Simulation summary

compound	symmetry	theory	remark	ΔHf [eV/atom]
Fe2PdPt5	I4/mmm, tetragonal	BLYP	not the ground state; doubtful: it includes the strain energy of another functional's geometry	-0.13
ZrRhPtAu	Pmmm	SCAN	doubtful: it includes the strain energy of another functional's geometry	-0.94